Calculated properties

When the Ti interstitial (Ti_i) in fluorite calcium fluoride is calculated with DFT (r2SCAN), the distance between Ti and its nearest neighbor F in the +2 charge state is 2.20 Å, the distance between Ti and its nearest neighbor F in the +1 charge state is 2.26 Å and the distance between Ti and its nearest neighbor F in the 0 charge state is 2.30 Å.